Simulation summary

Calculations on NaNCO (space group No. 160) (uniaxial [0001] strain of +2.4%, laterally clamped) with PBE (remark: without LO-TO splitting) yield an ω_max(Γ) of 2237 cm⁻¹.
Calculations on MnZnS2 (space group Cm) (-0.5% biaxial strain in the (001) plane) with PBEsol yield a largest on-site spin moment of 4.562 μ_B.